Computed values

| Crystal | Space group | Theory | Remark | Result |
|---|---|---|---|---|
| PtNi3Mg2 | R-3m, rhombohedral | DFT-r2SCAN | - | volumetric mass density 8.43 g/cm^3; energy relative to the most stable decomposition products 32 meV/atom; atomization energy per atom 4.20 eV atom⁻¹; N(EF) 0.59 per eV per atom |
| Li2C5O5·2H2O | C2/c | r²SCAN+rVV10 | - | bulk modulus 32 GPa |
| Zn3HgTe4 | P3m1, trigonal | the study of doping limits (r²SCAN+rVV10, against HSE06's band edges) | - | VBM-referenced Fermi energy at the hole-doping limit -0.59 eV; n-type doping limit (E_CBM − EF) 0.60 eV |
| AlSc22GdTe12S24(101) slab | Pm, monoclinic | r²SCAN+rVV10 | - | E_surf 0.6 J/m^2 |
| Ga2Fe2Sr5BaO12 | Amm2, orthorhombic | r²SCAN+U | - | bulk modulus 120 GPa |
| Ag2PtF | R3m, rhombohedral | DFT-r2SCAN | - | net magnetization 0.0 μB/atom |
| Ag2LiCs3TeS2 | P21/m, monoclinic | HSE06+D3 | - | atomic volume 28 Å^3/atom |
| Be4SrO5 | Pnna, orthorhombic | DFT-HSE06 | - | computed electronic band gap 6.3 eV |
| layered perovskite VSr2O4 | - | DFT-r2SCAN | the magnetic order is undecided | highest magnetic moment on any atom 0.79 Bohr magnetons; magnetization 0.13 T; magnitude of the spin polarization at the Fermi level 99 %; energetic preference for ferromagnetism over the lowest-lying alternative ordering -0.1 meV per magnetic atom |
| ZrCuNS | R-3m, rhombohedral | DFT-HSE06 | - | computed electronic band gap 0.5 eV |
| KAlTa4Te4 | C222 | r²SCAN+rVV10 | - | net magnetization 0.0 μB/atom |
| Fe2Zr2GeSi | Pmc21, orthorhombic | DFT-r2SCAN | - | mean energy for a set of vacant lattice sites 2.34 eV |